Calculated properties

1. Br6MnV2 in C2/m, 2D slab, 1 layer: r2SCAN+rVV10 (remark: not the ground state) E_form -1.4 eV atom⁻¹